Task: estimate the HSE06 result for C on O's site next to Nb on Hf's site in monoclinic HfO2 (P21/c) (charge +2, spin 1/2, on the O site with 3 Hf at a mean 2.08 Å, about C1 symmetry, nucleus: O with 1 C at 1.40 Å, 1 Nb at 2.19 Å and 2 Hf at 2.23 to 2.24 Å, 1.4 Å from the atom with the most spin).
Answer: ¹⁷O isotropic hyperfine coupling constant -10.3 MHz, axial component of the ¹⁷O hyperfine tensor, (A∥ − A_iso)/2 -12.6 MHz, electric quadrupole interaction constant eQV_zz/h of O-17 -6.56 MHz, quadrupolar asymmetry parameter ηQ 0.24, spin density integrated over the atom's Voronoi cell 0.078 electrons and atomic s spin population ρs (PAW sphere) 0.001 electrons